Computed values

Within SG4, monoclinic Ga₂Al₂P₃Sb (space group C2, #5) is found to have a directionally averaged hole effective mass (harmonic mean) of 0.233 m_0, a Hill shear modulus of 41.81 GPa, a polycrystalline Young's modulus (Hill) of 106.2 GPa, a Voigt-Reuss-Hill Poisson ratio ν_VRH of 0.270 and an empirically predicted hardness HV of 6.314 GPa.
Within PBEsol, hexagonal Ti₅In (space group P6̄2m, #189) is found to have a c33 of 215.2 GPa, a c44 of 48.59 GPa, a Voigt-Reuss-Hill Poisson ratio ν_VRH of 0.308, a polycrystalline longitudinal elastic wave velocity vl of 5.779 km s⁻¹, a shear sound speed (polycrystalline) of 3.043 km s⁻¹ and a ΘD (elastic) of 391.5 K.
Within r2SCAN, monoclinic Ag₂HgGeSe₃Te (space group Cm, #8) (at 2 GPa) is found to have a cell parameter a of 8.538 Å, a length of lattice vector b of 8.261 Å, a cell length c of 7.271 Å, a ρ of 6.692 g/cc, a ⟨dNN⟩ of 2.485 Å and a shortest bond length from Ag to its first coordination sphere of 2.564 Å.
Within PBEsol, Mn2Co3In (space group Cmmm) is found to have a formation energy of 0.09 eV per atom.